First-principles data

Compound & Case & Method & Remark & Result \\
\hline
F adsorbed on Si-terminated ZrSi$_{2}$(021) & axes c < a < b, 1.6 F atoms/nm², most stable site & rev-vdW-DF2 & - & maximum atomic displacement d$_{max}$ in the host 0.27 Å; host deformation energy 0.14 eV \\
atomic H on the TiN(100) surface & the most weakly bound atom of an adsorbed layer of 9.8 H atoms/nm² (7 per cell), with the others left on the surface, most stable site & rev-vdW-DF2 & metastable, as a structure with two adatoms bonded lies lower & Δr$_{max}$ of the host atoms (due to all H in the cell) 0.24 Å; energy needed to deform the host lattice to accommodate all H atoms in the cell 1.14 eV \\
transition state of boron in-diffusion at the Al–Rh-terminated RhAl(110) surface & 1.3 B atoms/nm², between its most stable site up to 2.15 Å deep and that 2.15 to 4.3 Å deep & rev-vdW-DF2 & - & maximum atomic displacement d$_{max}$ in the host 0.53 Å; host deformation energy 2.32 eV \\
the transition state for diffusion of O into the Al-terminated NiAl(100) surface & 1.5 O atoms/nm², between its most stable site on the surface and that up to 2.15 Å deep & rev-vdW-DF2 & run without spin, though it may be magnetic & maximum atomic displacement d$_{max}$ in the host 0.49 Å; host deformation energy 0.90 eV \\
subsurface interstitial F under the Si/Ti-terminated TiSi(210) surface & axes b < c < a, 1.0 F atoms/nm², most stable site 2.15 to 4.3 Å deep & rev-vdW-DF2 & - & maximum atomic displacement d$_{max}$ in the host 0.22 Å; host deformation energy 0.79 eV \\
subsurface S interstitial at the Si-terminated NiSi$_{2}$(111) surface & 2.0 S atoms/nm², most stable site 2.58 to 5.16 Å deep & rev-vdW-DF2 & a whole plane shifted sideways, so it may depend on the slab's size & maximum atomic displacement d$_{max}$ in the host 0.71 Å; host deformation energy 3.40 eV \\
Cl at a subsurface interstitial site of the Si-terminated C49-TiSi$_{2}$(021) surface & axes a < c < b, 1.2 Cl atoms/nm², most stable site up to 2.37 Å deep & rev-vdW-DF2 & the real surface would probably be partly covered by its own adatoms; metastable, as a structure with a displaced host atom lies over 1 eV lower & maximum atomic displacement d$_{max}$ in the host 1.15 Å; host deformation energy 3.97 eV \\
H adsorbed on Ru(10$\bar{1}$0) & the most weakly bound atom of an adsorbed layer of 14.4 H atoms/nm² (10 per cell), with the others left on the surface, most stable site & rev-vdW-DF2 & - & Δr$_{max}$ of the host atoms (due to all H in the cell) 0.11 Å; energy needed to deform the host lattice to accommodate all H atoms in the cell 0.24 eV \\
Si adsorbed on Nb(110) & 1.6 Si atoms/nm², most stable site & rev-vdW-DF2 & - & maximum atomic displacement d$_{max}$ in the host 0.15 Å; host deformation energy 0.20 eV \\
hexagonal MoSi$_{2}$(10$\bar{1}$1), Si termination, with S in a subsurface interstitial site & 1.4 S atoms/nm², most stable site up to 2.15 Å deep & rev-vdW-DF2 & a host atom moved far off its site; metastable, as a structure with a displaced host atom lies over 1 eV lower & maximum atomic displacement d$_{max}$ in the host 1.30 Å; host deformation energy 4.03 eV \\
F adsorbed on Rh(100) & 1.7 F atoms/nm², most stable site & rev-vdW-DF2 & - & maximum atomic displacement d$_{max}$ in the host 0.08 Å; host deformation energy 0.06 eV \\
F at a subsurface interstitial site of W(100) & 1.2 F atoms/nm², most stable site up to 2.15 Å deep & rev-vdW-DF2 & - & maximum atomic displacement d$_{max}$ in the host 1.05 Å; host deformation energy 2.73 eV \\